Calculated properties

When the band of the Si-O stretch of OH bonded to Al and Si (one mode per cell) at the reacting site after the step O-SiMe3* + Al2Me6 → O-Al2Me5* + SiMe4 (earlier: SiMe3(NMe2) binds at O-H and loses NMe2 as HNMe2) on OH-terminated α-cristobalite SiO₂(101) with 4.9 single Si-OH groups per nm² (1.6 nm² cell) is calculated with DFT (PBEsol) (remark: not checked against measurements; the product may have lower forms), the infrared intensity (per cell, field normal to the surface) is 8.2 km/mol.